VB3 [R-3m] by PET-MAD-S 1.6 (machine-learned potential) => ΔH$_f$ -0.5 eV/atom
Ca2ZrSnP2N2 [P2/m] by GGA-PBEsol => average DOS within approximately ±0.4 eV of the Fermi level 0.222 states/eV per atom
beta-Y$_2$NCl$_3$, I substituting for Cl (I$_\text{Cl}$) (site 2 of 3), 1-in-18 replacement by GGA-PBEsol => ΔE$_{sub}$ 1.3 eV
tetragonal AgGaS$_2$ by r2SCAN meta-GGA (remark: doubtful) => Debye temperature (elastic) 251.8 K; vs lab value: Debye temperature = 255 K (T → 0 K)
(110)-oriented B2 ScIr surface [Pm-3m, cubic], slab thickness = 6.8 Å by SCAN+rVV10 => WF 4.5 eV
(100)-oriented CoGa$_2$ surface [I4/mmm, tetragonal], slab thickness = 7.9 Å by HSE06 hybrid DFT (remark: doubtful: it includes the strain energy of another functional's geometry) => surface energy σ 1.4 J/m²
(010)-oriented Ge$_3$Se$_4$ surface [C2/m, monoclinic], slab thickness = 7.4 Å by r2SCAN meta-GGA => valence band maximum below the vacuum level 5.3 eV
(100)-oriented WFeIr$_2$ surface [I4/mmm, tetragonal], slab thickness = 7.7 Å by PET-OMat-S (machine-learned potential) => surface energy σ 3.0 J/m²
Sc2Rh5B2Ge [P4/mbm], Ta substituting for Sc, 1 in 8 by HSE06 hybrid DFT => average DOS within approximately ±0.4 eV of the Fermi level 0.206 states/eV per atom
Pt$_4$SSe$_5$Te$_2$ [P1, triclinic], neutral interstitial Se (Se$_\text{i}$), 24-atom supercell by MS-PBEl => average DOS within approximately ±0.4 eV of the Fermi level 0.273 states/eV per atom
Ba4Pd5Rh3Cd4 [Cm] by r2SCAN+D3(BJ) (remark: doubtful: it includes the strain energy of another functional's geometry) => ΔH$_f$ -0.3 eV/atom
Ti9Ge2Te16 [R3m], far pair by r2SCAN meta-GGA => average DOS within approximately ±0.4 eV of the Fermi level 0.485 states/eV per atom
Pd$_4$Ni, (001) thin film, parent-cubic {100} orientation, thickness of about 9 Å, with replacement of the outermost palladium by gold by GGA-PBEsol => avg. NN distance r$_{NN}$ 2.624 Å, vertical distance between the top and bottom atoms 7.615 Å, distance from a substituted site to the nearest host atom in the film 2.854 Å
(10-11)-oriented CdCo$_2$F$_6$ surface [P-31m, trigonal], slab thickness = 13.2 Å by r2SCAN meta-GGA => surface energy σ 0.6 J/m²
Hf$_2$TaNi [P4/mmm, tetragonal] by PET-OMat-S (machine-learned potential) => K$_0$ 145 GPa
Ti$_5$VAu$_2$ [P-4m2, tetragonal], neutral vanadium vacancy defect (Va$_\text{V}$), 32-atom supercell by GGA-PBEsol => average DOS within approximately ±0.4 eV of the Fermi level 1.104 states/eV per atom
(001)-oriented LiFePb$_2$O$_6$ surface [C2/c, monoclinic], slab thickness = 8.5 Å by HSE06 hybrid DFT (remark: not the ground state; doubtful: it includes the strain energy of another functional's geometry) => surface energy σ 1.1 J/m²
Li$_2$Ta$_2$Se$_3$S [P3m1, trigonal], P substituting for Se (P$_\text{Se}$) (site 3 of 3), 1-in-12 replacement by GGA-PBEsol => ΔE$_{sub}$ 0.7 eV
Cs$_2$K$_2$SnGeF$_{12}$ [C2, monoclinic] by SevenNet-l3i5 (machine-learned potential) => aggregate shear-wave velocity V$_S$ 1.500 km/s, Debye temperature (elastic) 175.5 K
(101)-oriented Ta$_4$RhCo surface [P4/mcc, tetragonal], slab thickness = 7.8 Å by PET-OMat-S (machine-learned potential) => surface energy σ 2.4 J/m²
(110)-oriented Ca$_2$ZnGa$_6$ surface [C2/m, monoclinic], slab thickness = 5.0 Å by r2SCAN+D3(BJ) (remark: doubtful) => average DOS within approximately ±0.2 eV of the Fermi level 0.360 states/eV per atom
CaPtAuAl$_2$ [P4/nmm, tetragonal] by GGA-PBEsol => ΔH$_f$ -0.8 eV/atom
InAlBP3 [Pmn21] by r2SCAN meta-GGA => average electron effective mass 0.37 m0
Sn$_6$Te$_4$Se [C2, monoclinic] by PET-OMAD-S (machine-learned potential) => atomic volume 29 Å³/atom